Computed values

[optB88-vdW//rev-vdW-DF2] CH₃C(CH₂)OH* on Al/Cu-terminated η2-CuAl(001), Miller indices in the b < c < a setting (remark: the same calculation in rev-vdW-DF2 missed its lab check on binding energies): adsorption free energy in the harmonic approximation at 200 °C and 10 Pa = -0.50 eV, adsorption free energy in the harmonic approximation at 300 °C and 10 Pa = -0.22 eV, adsorption free energy in the harmonic approximation at 400 °C and 10 Pa = 0.06 eV
[rev-vdW-DF2] vtms adsorbed on Al/Cu-terminated θ-CuAl2(101), vtms: vinyltrimethylsilane, SiC5H12 (remark: this method missed its lab check on binding energies): adsorption free energy in the harmonic approximation at 200 °C and 10 Pa = 0.47 eV, adsorption free energy in the harmonic approximation at 300 °C and 10 Pa = 0.75 eV, adsorption free energy in the harmonic approximation at 400 °C and 10 Pa = 1.03 eV
[RPBE//rev-vdW-DF2] CH₃NC(CH₃)NCH₂ adspecies on the Al termination of NiAl(100) (remark: the same calculation in rev-vdW-DF2 missed its lab check on binding energies): adsorption free energy in the harmonic approximation at 200 °C and 10 Pa = -1.44 eV, adsorption free energy in the harmonic approximation at 300 °C and 10 Pa = -1.13 eV, adsorption free energy in the harmonic approximation at 400 °C and 10 Pa = -0.82 eV
[rev-vdW-DF2] CO adspecies on the Al termination of Ni₂Al₃(101̄1) (remark: this method missed its lab check on binding energies): adsorption free energy in the harmonic approximation at 200 °C and 10 Pa = -0.18 eV, adsorption free energy in the harmonic approximation at 300 °C and 10 Pa = 0.08 eV, adsorption free energy in the harmonic approximation at 400 °C and 10 Pa = 0.33 eV
[RPBE//rev-vdW-DF2] Al(CH₃)ClF on aluminum-terminated D0₂₃-structured ZrAl₃(110) (remark: the same calculation in rev-vdW-DF2 missed its lab check on binding energies): adsorption free energy in the harmonic approximation at 200 °C and 10 Pa = 0.07 eV, adsorption free energy in the harmonic approximation at 300 °C and 10 Pa = 0.34 eV, adsorption free energy in the harmonic approximation at 400 °C and 10 Pa = 0.60 eV
[optB88-vdW//rev-vdW-DF2] AlCl₃(ads) on Rh(100) (remark: the same calculation in rev-vdW-DF2 missed its lab check on binding energies): adsorption free energy in the harmonic approximation at 200 °C and 10 Pa = -1.15 eV, adsorption free energy in the harmonic approximation at 300 °C and 10 Pa = -0.91 eV, adsorption free energy in the harmonic approximation at 400 °C and 10 Pa = -0.66 eV
[r2SCAN+rVV10//rev-vdW-DF2] PH₃ adspecies on the Si termination of Mo₅Si₃(110) (remark: the same calculation in rev-vdW-DF2 missed its lab check on binding energies): adsorption free energy in the harmonic approximation at 200 °C and 10 Pa = -0.32 eV, adsorption free energy in the harmonic approximation at 300 °C and 10 Pa = -0.08 eV, adsorption free energy in the harmonic approximation at 400 °C and 10 Pa = 0.17 eV
[optB88-vdW//rev-vdW-DF2] SiBr2I2 adsorbed on Mo/Si-terminated tetragonal MoSi2(110) (remark: the same calculation in rev-vdW-DF2 missed its lab check on binding energies): adsorption free energy in the harmonic approximation at 200 °C and 10 Pa = -1.63 eV, adsorption free energy in the harmonic approximation at 300 °C and 10 Pa = -1.36 eV, adsorption free energy in the harmonic approximation at 400 °C and 10 Pa = -1.09 eV